Computed values

SevenNet-0+D3(BJ) (machine-learned potential) predicts that a neutral vacant magnesium site (site 2 of 2) in TiMg2GeO6 (No. 146) (40-atom supercell, elemental reference states) has a defect formation energy of 8.49 eV.